According to DFT-HSE06, rhombohedral Mg2AlGa3O8 (R-3m) has a ΔH_f of -2.4 eV per atom. According to DFT-HSE06, trigonal CaScCu2Pb2 (P-3m1) has a ΔH_f of -0.4 eV per atom. According to DFT-HSE06, orthorhombic Ga5AlP4Bi2 (Pmm2) (on the lattice of Ga5AlP4Sb2) has a calculated smallest direct gap of 0.484 eV. At the DFT (LDA) level, TiMoS4 (R3m) (-0.8% uniaxial strain along [1-100]) shows a volume of 17 Å3/atom. According to DFT-HSE06, HfRuCuSi2 (I-4m2) has a calculated E_gap of 0.0 eV. At the DFT-PBEsol level, Li2MgHgAs2 (P-4m2) shows a ΔH_f of -0.5 eV per atom. According to r²SCAN+rVV10, rhombohedral VTe2 (R3m) (on the lattice of TaTe2) has a lowest ω_opt(Γ) (< 0 if imaginary) of 88.57 cm-1. At the DFT-r2SCAN level, orthorhombic La4Se3SF4 (Fmm2) shows an electron effective mass of 0.41 m_0.